Relaxed structures from a DFT study of As on In's site at the In core of the 90° Shockley partial in InP (F-43m)

They can include metastable forms and reference structures, such as a clean host or a free molecule. Learned potentials proposed many of the starting structures, and made any amorphous part.

The defect in the dipole's cell (AsIn287P288, charge +3, net moment 1 μB), relaxed in r2SCAN:
576
Lattice="20.4103 -20.5032 0.021 22.9027 20.5032 -0.0398 0 0 16.707" pbc="T T T"
In 23.611 -16.653 0.013
P 11.416 -10.676 0.021
P 28.303 -7.262 -0.003
In 8.947 -6.384 0.014
In 30.705 -6.434 0.02
P 30.784 -3.869 0.006
P 37.695 -3.931 -0.003
P 8.842 -3.818 0.014
In 3.957 -2.985 0.008
In 1.112 0.43 0.007
In 8.216 0.418 0.043
P 36.882 2.933 -0.008
In 17.422 3.862 -0.009
P 17.415 6.399 -0.001
P 24.604 6.424 -0.01
P 31.884 6.354 0.037
In 34.308 7.24 -0.008
In 19.822 7.265 -0.009
In 27.028 7.266 -0.003
P 12.654 9.783 -0.014
P 19.831 9.814 0
P 27.055 9.827 -0.008
In 15.045 10.631 0.029
In 22.231 10.686 -0.012
In 29.474 10.678 0.006
P 22.178 13.243 -0.017
P 29.439 13.244 -0.015
In 17.394 14.027 -0.007
In 24.583 14.099 -0.022
In 19.641 17.494 -0.032
P 3.545 -0.444 0.077
As 14.586 0.597 0.082
In 31.871 3.775 0.11
P 15.008 13.173 0.085
In 33.187 -3.089 0.286
P 33.935 -0.619 0.9
P 36.008 -0.631 1.741
In 11.647 0.617 1.743
P 12.725 -3.742 1.929
P 15.807 -0.327 1.896
In 12.662 -6.339 2.029
In 15.218 -2.922 2
P 30.047 -0.502 2.002
In 25.398 0.447 1.988
In 40.857 0.448 2.042
In 18.273 0.475 2.036
P 11.409 3.099 2.017
In 6.744 3.903 2.042
In 9.048 7.298 2.029
In 23.226 17.511 2.05
P 17.629 -17.507 2.09
In 20.037 -16.644 2.097
P 19.912 -14.089 2.094
P 27.079 -14.06 2.071
In 15.03 -13.274 2.098
In 22.316 -13.238 2.093
P 15.037 -10.689 2.092
P 22.285 -10.681 2.087
P 29.448 -10.672 2.075
In 31.859 -9.899 2.085
In 10.212 -9.783 2.114
In 17.461 -9.827 2.094
In 24.683 -9.82 2.087
P 31.848 -7.366 2.089
P 17.518 -7.251 2.094
P 24.721 -7.265 2.082
P 10.223 -7.189 2.1
In 19.95 -6.413 2.086
In 27.121 -6.421 2.082
P 27.226 -3.864 2.071
P 5.219 -3.82 2.108
P 20.103 -3.848 2.088
In 36.516 -3.143 2.1
In 22.534 -2.974 2.073
In 29.625 -3.043 2.09
In 7.632 -2.927 2.138
P 22.95 -0.432 2.055
In 4.792 0.434 2.137
P 4.393 2.976 2.075
P 18.529 3.006 2.091
P 25.713 2.992 2.06
In 35.548 3.714 2.078
In 28.172 3.822 2.07
In 13.815 3.886 2.064
In 20.939 3.875 2.076
P 35.509 6.313 2.068
P 13.853 6.415 2.054
P 21.008 6.421 2.081
P 28.244 6.389 2.08
In 30.679 7.231 2.13
In 16.248 7.261 2.089
In 23.415 7.289 2.078
P 16.244 9.797 2.109
P 23.437 9.844 2.079
P 30.703 9.814 2.095
In 18.637 10.661 2.089
In 25.85 10.698 2.078
P 18.586 13.21 2.09
P 25.811 13.259 2.07
In 20.972 14.086 2.074
In 28.224 14.12 2.076
P 20.84 16.641 2.057
P 22.858 20.059 2.055
In 34.227 -6.539 2.22
P 33.036 2.879 2.248
P 7.267 -0.38 2.256
P 34.167 -4.004 2.408
In 32.352 0.411 2.647
P 12.363 -0.48 3.907
In 28.831 0.424 4.037
In 37.09 0.426 3.991
P 13.859 -7.185 4.149
P 16.404 -3.741 4.138
In 11.598 -2.969 4.094
P 26.441 -0.442 4.128
P 39.572 -0.437 4.058
In 21.763 0.443 4.146
In 14.721 0.468 4.131
P 14.954 3.001 4.142
P 36.854 2.969 4.148
In 39.292 3.838 4.131
P 10.257 6.502 4.117
In 12.665 7.273 4.148
P 24.442 16.651 4.143
In 19.641 17.527 4.132
P 21.233 -17.516 4.185
In 23.627 -16.656 4.189
P 16.278 -14.104 4.18
P 23.507 -14.104 4.182
In 18.695 -13.243 4.181
In 25.895 -13.244 4.177
P 11.421 -10.684 4.194
P 18.675 -10.679 4.177
P 25.854 -10.696 4.174
In 28.247 -9.866 4.168
In 13.834 -9.78 4.171
In 21.09 -9.832 4.175
P 21.14 -7.27 4.172
P 28.249 -7.328 4.172
In 30.663 -6.596 4.184
In 23.547 -6.406 4.169
In 9.018 -6.271 4.194
In 16.297 -6.339 4.153
P 30.642 -4.074 4.163
P 37.707 -3.905 4.201
P 23.685 -3.849 4.163
P 9.044 -3.654 4.198
In 3.939 -2.99 4.188
In 18.898 -2.971 4.158
In 26.094 -2.989 4.158
P 3.572 -0.443 4.193
P 19.297 -0.428 4.174
In 1.153 0.437 4.16
P 29.359 2.943 4.181
P 22.085 2.988 4.162
P 7.877 3.097 4.151
In 17.351 3.87 4.172
In 24.513 3.859 4.15
In 10.237 3.982 4.155
P 31.881 6.347 4.242
P 17.417 6.411 4.179
P 24.614 6.419 4.16
In 34.312 7.227 4.163
In 19.82 7.268 4.171
In 27.037 7.277 4.163
P 12.652 9.808 4.16
P 19.832 9.815 4.174
P 27.076 9.846 4.162
In 15.055 10.617 4.206
In 22.23 10.686 4.168
In 29.499 10.719 4.174
P 22.178 13.24 4.162
P 29.501 13.304 4.158
In 17.397 14.045 4.185
In 24.579 14.096 4.157
In 31.855 3.767 4.332
P 15.03 13.151 4.26
In 8.346 0.585 4.401
In 32.927 -3.127 4.487
P 32.251 -0.638 5.126
In 10.848 0.617 5.654
P 30.171 -0.64 5.947
P 36.127 -0.503 6.135
In 40.826 0.435 6.147
P 17.513 -7.223 6.236
P 20.09 -3.84 6.241
In 29.586 -3.135 6.238
In 22.523 -2.976 6.247
P 22.914 -0.433 6.239
In 25.339 0.46 6.234
P 25.687 3.001 6.249
P 11.437 3.05 6.179
In 13.805 3.903 6.219
In 20.907 3.855 6.247
In 28.132 3.851 6.24
P 13.843 6.436 6.237
In 9.063 7.294 6.226
In 23.412 7.274 6.248
P 25.804 13.243 6.243
In 20.976 14.099 6.247
In 28.216 14.098 6.242
P 20.838 16.656 6.225
In 23.225 17.525 6.228
P 22.863 20.076 6.197
P 17.606 -17.515 6.262
In 20.02 -16.655 6.27
P 19.901 -14.096 6.273
P 27.088 -14.062 6.277
In 15.073 -13.225 6.268
In 22.308 -13.247 6.271
P 15.052 -10.654 6.256
P 22.276 -10.688 6.268
P 29.454 -10.673 6.258
In 31.863 -9.885 6.278
In 10.214 -9.786 6.281
In 17.471 -9.797 6.255
In 24.675 -9.829 6.261
P 24.707 -7.276 6.261
P 31.851 -7.348 6.292
P 10.226 -7.193 6.278
In 27.11 -6.451 6.263
In 19.948 -6.402 6.252
In 12.662 -6.332 6.263
P 27.189 -3.898 6.259
P 5.203 -3.848 6.265
P 12.732 -3.735 6.268
In 36.509 -3.05 6.273
In 7.608 -2.942 6.273
In 15.229 -2.94 6.283
P 15.658 -0.392 6.339
In 4.653 0.433 6.319
In 18.137 0.443 6.282
P 4.389 2.985 6.265
P 18.489 2.981 6.256
In 35.642 3.84 6.278
In 6.751 3.898 6.266
P 21.003 6.408 6.255
P 28.231 6.41 6.259
P 35.559 6.402 6.253
In 16.241 7.269 6.268
In 30.664 7.257 6.305
P 16.247 9.806 6.295
P 23.435 9.83 6.253
P 30.698 9.832 6.269
In 18.642 10.659 6.263
In 25.848 10.682 6.251
P 18.597 13.205 6.264
In 34.24 -6.529 6.363
P 7.043 -0.439 6.356
P 33.222 2.936 6.429
P 34.193 -3.988 6.482
In 33.847 0.46 6.819
P 10.699 -0.427 8.057
P 26.624 -0.432 8.249
In 29.122 0.431 8.185
In 37.366 0.402 8.169
P 25.877 -10.652 8.349
In 28.279 -9.815 8.346
P 21.129 -7.254 8.348
P 13.889 -7.236 8.328
In 16.325 -6.398 8.345
In 23.543 -6.398 8.347
P 16.466 -3.831 8.339
P 23.685 -3.835 8.339
In 18.922 -2.993 8.341
In 26.097 -2.961 8.337
In 11.281 -2.943 8.272
P 19.338 -0.454 8.329
P 39.755 -0.451 8.281
In 21.758 0.446 8.321
P 36.883 2.935 8.345
P 7.943 2.991 8.333
P 22.073 2.99 8.337
P 29.391 2.971 8.307
P 14.967 3.129 8.339
In 10.285 3.92 8.273
In 17.382 3.907 8.342
In 24.498 3.87 8.335
In 39.296 3.854 8.325
P 24.601 6.422 8.343
P 10.262 6.453 8.304
In 34.307 7.24 8.345
In 12.658 7.268 8.328
In 19.836 7.288 8.344
P 12.655 9.798 8.339
P 27.055 9.827 8.346
In 22.24 10.696 8.341
P 29.443 13.246 8.339
P 22.184 13.252 8.336
In 17.396 14.032 8.347
In 24.588 14.104 8.331
P 24.458 16.661 8.315
In 19.642 17.497 8.321
P 21.224 -17.517 8.359
In 23.615 -16.652 8.367
P 16.281 -14.088 8.361
P 23.513 -14.095 8.358
In 18.696 -13.224 8.36
In 25.892 -13.198 8.35
P 11.415 -10.676 8.375
P 18.666 -10.655 8.353
In 13.839 -9.813 8.352
In 21.085 -9.818 8.353
P 28.307 -7.265 8.351
In 8.952 -6.38 8.368
In 30.711 -6.443 8.373
P 30.787 -3.877 8.359
P 37.696 -3.926 8.351
P 8.861 -3.813 8.37
In 3.963 -2.982 8.363
P 3.55 -0.442 8.426
In 1.117 0.432 8.358
In 8.246 0.434 8.414
P 17.436 6.442 8.353
P 31.883 6.354 8.39
In 27.025 7.266 8.35
P 19.841 9.833 8.353
In 15.048 10.639 8.383
In 29.474 10.679 8.36
P 15.01 13.181 8.439
In 14.643 0.627 8.486
In 31.87 3.774 8.463
In 33.189 -3.092 8.639
P 33.936 -0.62 9.253
In 11.945 0.622 9.99
P 36.009 -0.63 10.095
P 12.737 -3.744 10.295
In 25.383 0.447 10.336
P 17.63 -17.505 10.443
In 20.036 -16.641 10.448
P 19.911 -14.085 10.443
P 27.086 -14.058 10.425
In 22.316 -13.236 10.444
P 15.035 -10.686 10.447
P 22.284 -10.679 10.437
P 29.453 -10.676 10.43
In 31.866 -9.906 10.449
In 17.457 -9.813 10.45
In 24.683 -9.819 10.438
P 31.851 -7.371 10.448
P 24.719 -7.265 10.432
In 19.94 -6.406 10.441
In 27.12 -6.422 10.433
In 12.661 -6.334 10.387
P 27.225 -3.865 10.421
P 20.087 -3.841 10.442
In 15.243 -2.961 10.409
In 22.521 -2.971 10.426
In 29.625 -3.047 10.441
P 30.047 -0.505 10.351
P 22.931 -0.429 10.399
In 18.243 0.447 10.424
In 40.857 0.45 10.395
P 4.398 2.977 10.428
P 18.503 2.99 10.427
P 25.709 2.991 10.409
P 11.425 3.076 10.383
In 35.548 3.715 10.431
In 28.169 3.822 10.421
In 6.75 3.904 10.396
In 20.912 3.866 10.425
In 13.79 3.969 10.428
P 35.509 6.314 10.421
P 21.007 6.416 10.432
P 28.242 6.388 10.432
P 13.847 6.485 10.439
In 9.06 7.294 10.383
In 16.254 7.281 10.442
In 23.413 7.286 10.433
P 23.438 9.842 10.432
P 30.703 9.813 10.448
In 18.643 10.672 10.443
In 25.85 10.698 10.433
P 18.589 13.219 10.445
P 25.813 13.259 10.424
In 20.975 14.091 10.427
In 28.227 14.121 10.429
P 20.842 16.645 10.41
In 23.227 17.514 10.402
P 22.858 20.061 10.404
In 15.03 -13.27 10.451
In 10.211 -9.783 10.468
P 10.224 -7.191 10.456
P 17.505 -7.234 10.456
P 5.226 -3.819 10.461
In 36.517 -3.142 10.455
In 7.642 -2.928 10.492
P 15.831 -0.445 10.49
In 4.795 0.435 10.487
In 30.678 7.23 10.483
P 16.25 9.816 10.466
In 34.229 -6.539 10.576
P 7.269 -0.382 10.605
P 33.036 2.879 10.601
P 34.168 -4.003 10.763
In 32.352 0.411 10.998
P 12.366 -0.462 12.287
In 37.09 0.425 12.345
In 11.608 -2.941 12.449
P 39.572 -0.437 12.41
In 28.831 0.424 12.384
P 21.232 -17.516 12.535
In 23.626 -16.656 12.539
P 16.278 -14.104 12.533
P 23.506 -14.104 12.533
In 18.695 -13.243 12.531
In 25.894 -13.244 12.527
P 11.421 -10.685 12.548
P 18.674 -10.679 12.527
P 25.853 -10.696 12.525
In 28.247 -9.866 12.52
In 13.833 -9.78 12.527
In 21.09 -9.831 12.526
P 21.139 -7.27 12.521
P 28.249 -7.328 12.523
P 13.859 -7.186 12.509
In 30.663 -6.596 12.538
In 23.546 -6.406 12.519
In 9.02 -6.265 12.547
In 16.299 -6.349 12.544
P 30.642 -4.074 12.515
P 23.685 -3.848 12.51
In 3.938 -2.991 12.537
In 18.897 -2.973 12.526
In 26.094 -2.988 12.507
P 3.567 -0.444 12.539
P 26.441 -0.442 12.472
In 1.15 0.437 12.51
In 21.779 0.444 12.509
P 29.359 2.942 12.531
P 14.949 2.992 12.485
P 22.088 2.99 12.506
P 36.854 2.969 12.501
P 7.877 3.099 12.507
In 39.292 3.838 12.484
In 17.341 3.865 12.506
In 24.515 3.861 12.499
In 10.244 3.971 12.489
P 17.418 6.407 12.528
P 24.615 6.42 12.514
P 10.258 6.495 12.478
In 34.311 7.227 12.516
In 12.663 7.273 12.542
In 19.819 7.267 12.519
In 27.038 7.278 12.517
P 12.651 9.808 12.537
P 19.832 9.815 12.526
P 27.077 9.847 12.517
In 22.23 10.685 12.521
In 29.5 10.721 12.527
P 22.177 13.239 12.515
P 29.503 13.306 12.512
In 17.397 14.045 12.54
In 24.579 14.095 12.509
P 24.441 16.651 12.495
In 19.641 17.527 12.486
P 37.707 -3.905 12.556
P 16.406 -3.755 12.562
P 9.052 -3.65 12.554
P 19.319 -0.432 12.552
In 14.716 0.454 12.605
P 31.881 6.347 12.595
In 15.055 10.617 12.564
P 15.03 13.151 12.617
In 8.331 0.585 12.75
In 31.855 3.766 12.683
In 32.927 -3.126 12.84
P 32.251 -0.638 13.477
In 10.827 0.622 13.992
P 30.171 -0.637 14.297
P 36.127 -0.504 14.489
In 40.825 0.434 14.501
P 11.423 3.045 14.54
P 22.862 20.074 14.549
P 17.605 -17.517 14.615
In 20.02 -16.658 14.622
P 19.901 -14.099 14.623
P 27.08 -14.063 14.63
In 15.073 -13.229 14.622
In 22.307 -13.249 14.622
P 15.054 -10.658 14.61
P 22.276 -10.69 14.618
P 29.449 -10.671 14.613
In 31.856 -9.879 14.642
In 10.215 -9.785 14.634
In 17.477 -9.814 14.614
In 24.674 -9.829 14.611
P 24.707 -7.276 14.611
P 10.226 -7.191 14.632
P 17.527 -7.244 14.605
In 19.957 -6.41 14.608
In 27.109 -6.449 14.614
In 12.662 -6.329 14.619
P 5.196 -3.852 14.618
P 27.189 -3.897 14.609
P 20.106 -3.849 14.596
P 12.718 -3.727 14.635
In 29.585 -3.131 14.589
In 36.509 -3.051 14.627
In 22.536 -2.979 14.601
In 7.599 -2.947 14.618
P 22.941 -0.437 14.593
In 25.358 0.461 14.586
P 4.382 2.982 14.617
P 18.515 3.001 14.591
P 25.692 3.003 14.599
In 13.807 3.827 14.574
In 35.642 3.839 14.631
In 6.742 3.896 14.616
In 20.933 3.865 14.595
In 28.136 3.852 14.592
P 13.854 6.373 14.619
P 21.005 6.414 14.607
P 28.234 6.412 14.612
P 35.559 6.4 14.607
In 9.053 7.295 14.574
In 16.239 7.251 14.618
In 23.415 7.277 14.603
P 23.434 9.832 14.607
P 30.699 9.834 14.623
In 18.638 10.65 14.616
In 25.847 10.682 14.605
P 18.594 13.197 14.618
P 25.801 13.241 14.596
In 20.973 14.095 14.6
In 28.213 14.095 14.594
P 20.836 16.653 14.578
In 23.223 17.523 14.58
P 31.848 -7.343 14.651
In 34.238 -6.529 14.719
In 15.205 -2.931 14.691
P 7.019 -0.446 14.697
In 4.636 0.428 14.67
In 18.213 0.474 14.666
In 30.666 7.258 14.659
P 16.243 9.79 14.651
P 34.192 -3.988 14.836
P 33.222 2.936 14.782
P 15.707 -0.325 14.872
In 33.846 0.46 15.172
P 10.677 -0.426 16.408
In 29.13 0.432 16.539
In 37.366 0.401 16.523
In 11.253 -2.943 16.63
P 39.755 -0.453 16.636
P 26.635 -0.432 16.605
In 10.255 3.931 16.608
P 21.22 -17.519 16.713
P 16.282 -14.092 16.715
P 23.508 -14.096 16.712
In 18.699 -13.235 16.714
In 25.886 -13.198 16.703
P 18.672 -10.67 16.709
P 25.872 -10.652 16.702
In 13.841 -9.817 16.705
In 21.089 -9.825 16.706
In 28.272 -9.812 16.698
P 21.138 -7.262 16.702
P 13.893 -7.238 16.68
In 16.331 -6.411 16.701
In 23.55 -6.401 16.701
P 16.487 -3.84 16.697
P 23.695 -3.838 16.694
In 18.946 -3.001 16.695
In 26.105 -2.96 16.691
P 19.395 -0.464 16.69
In 21.804 0.448 16.678
P 15.017 2.915 16.693
P 7.927 2.981 16.685
P 22.087 2.994 16.69
P 29.392 2.973 16.66
In 24.51 3.872 16.689
In 39.295 3.85 16.679
P 10.251 6.46 16.656
In 12.653 7.251 16.678
P 24.453 16.657 16.669
